Calculated properties

BrTeY (Pmmn, orthorhombic)
functional: r2SCAN+rVV10
phononic thermal conductivity κph parallel to the crystallographic a axis at 300 K from the BTE at the r2SCAN level: 6.00 W/mK
b-axis lattice thermal conductivity at 300 K from the Boltzmann transport equation with r2SCAN: 5.42 W/mK
κL along c at 300 K (r2SCAN-BTE): 0.89 W/mK
phonon mean-free-path at a normalised accumulated thermal conductivity of 0.5 at 300 K (Peierls–Boltzmann equation, r²SCAN): 24.0 nm
average lattice thermal conductivity κL at 300 K without isotope scattering (Boltzmann transport equation, r2SCAN): 4.13 W/mK
r2SCAN BTE 4ph share of heat-carrying phonon scattering at T = 300 K: 19.0 %

La2MgPdO6 (P21/c)
functional: DFT-r2SCAN
phononic thermal conductivity κph parallel to the crystallographic a axis at 300 K from the BTE at the r2SCAN level: 5.04 W/mK
b-axis lattice thermal conductivity at 300 K from the Boltzmann transport equation with r2SCAN: 4.14 W/mK
κL along c at 300 K (r2SCAN-BTE): 5.02 W/mK
phonon mean-free-path at a normalised accumulated thermal conductivity of 0.5 at 300 K (Peierls–Boltzmann equation, r²SCAN): 58.0 nm
average lattice thermal conductivity κL at 300 K without isotope scattering (Boltzmann transport equation, r2SCAN): 4.68 W/mK
r2SCAN BTE 4ph share of heat-carrying phonon scattering at T = 300 K: 5.4 %

CdHo2S4 (Fd-3m, cubic)
functional: r2SCAN+rVV10
phononic thermal conductivity κph parallel to the crystallographic a axis at 300 K from the BTE at the r2SCAN level: 5.98 W/mK
b-axis lattice thermal conductivity at 300 K from the Boltzmann transport equation with r2SCAN: 5.98 W/mK
κL along c at 300 K (r2SCAN-BTE): 5.98 W/mK
phonon mean-free-path at a normalised accumulated thermal conductivity of 0.5 at 300 K (Peierls–Boltzmann equation, r²SCAN): 146.4 nm
average lattice thermal conductivity κL at 300 K without isotope scattering (Boltzmann transport equation, r2SCAN): 6.00 W/mK
r2SCAN BTE 4ph share of heat-carrying phonon scattering at T = 300 K: 9.7 %

AsGaTeZn (R3m, rhombohedral)
functional: r2SCAN+rVV10
phononic thermal conductivity κph parallel to the crystallographic a axis at 300 K from the BTE at the r2SCAN level: 18.03 W/mK
b-axis lattice thermal conductivity at 300 K from the Boltzmann transport equation with r2SCAN: 18.03 W/mK
κL along c at 300 K (r2SCAN-BTE): 14.62 W/mK
phonon mean-free-path at a normalised accumulated thermal conductivity of 0.5 at 300 K (Peierls–Boltzmann equation, r²SCAN): 101.5 nm
average lattice thermal conductivity κL at 300 K without isotope scattering (Boltzmann transport equation, r2SCAN): 17.49 W/mK
r2SCAN BTE 4ph share of heat-carrying phonon scattering at T = 300 K: 12.2 %

CaLa2Se4 (I-42d, tetragonal)
functional: r2SCAN+rVV10
phononic thermal conductivity κph parallel to the crystallographic a axis at 300 K from the BTE at the r2SCAN level: 1.49 W/mK
b-axis lattice thermal conductivity at 300 K from the Boltzmann transport equation with r2SCAN: 1.49 W/mK
κL along c at 300 K (r2SCAN-BTE): 1.53 W/mK
phonon mean-free-path at a normalised accumulated thermal conductivity of 0.5 at 300 K (Peierls–Boltzmann equation, r²SCAN): 12.9 nm
average lattice thermal conductivity κL at 300 K without isotope scattering (Boltzmann transport equation, r2SCAN): 1.52 W/mK
r2SCAN BTE 4ph share of heat-carrying phonon scattering at T = 300 K: 9.0 %

CuMo2O8Tm (C2/c, monoclinic)
functional: DFT-r2SCAN
phononic thermal conductivity κph parallel to the crystallographic a axis at 300 K from the BTE at the r2SCAN level: 2.45 W/mK
b-axis lattice thermal conductivity at 300 K from the Boltzmann transport equation with r2SCAN: 1.65 W/mK
κL along c at 300 K (r2SCAN-BTE): 3.43 W/mK
phonon mean-free-path at a normalised accumulated thermal conductivity of 0.5 at 300 K (Peierls–Boltzmann equation, r²SCAN): 15.8 nm
average lattice thermal conductivity κL at 300 K without isotope scattering (Boltzmann transport equation, r2SCAN): 2.53 W/mK
r2SCAN BTE 4ph share of heat-carrying phonon scattering at T = 300 K: 9.4 %

RuAs4 (P21/c)
functional: DFT-r2SCAN
phononic thermal conductivity κph parallel to the crystallographic a axis at 300 K from the BTE at the r2SCAN level: 13.07 W/mK
b-axis lattice thermal conductivity at 300 K from the Boltzmann transport equation with r2SCAN: 11.00 W/mK
κL along c at 300 K (r2SCAN-BTE): 13.20 W/mK
phonon mean-free-path at a normalised accumulated thermal conductivity of 0.5 at 300 K (Peierls–Boltzmann equation, r²SCAN): 97.3 nm
average lattice thermal conductivity κL at 300 K without isotope scattering (Boltzmann transport equation, r2SCAN): 12.59 W/mK
r2SCAN BTE 4ph share of heat-carrying phonon scattering at T = 300 K: 2.6 %

orthorhombic PdS2
functional: r2SCAN+rVV10
phononic thermal conductivity κph parallel to the crystallographic a axis at 300 K from the BTE at the r2SCAN level: 30.22 W/mK
b-axis lattice thermal conductivity at 300 K from the Boltzmann transport equation with r2SCAN: 34.36 W/mK
κL along c at 300 K (r2SCAN-BTE): 2.96 W/mK
phonon mean-free-path at a normalised accumulated thermal conductivity of 0.5 at 300 K (Peierls–Boltzmann equation, r²SCAN): 90.1 nm
average lattice thermal conductivity κL at 300 K without isotope scattering (Boltzmann transport equation, r2SCAN): 23.61 W/mK
r2SCAN BTE 4ph share of heat-carrying phonon scattering at T = 300 K: 8.7 %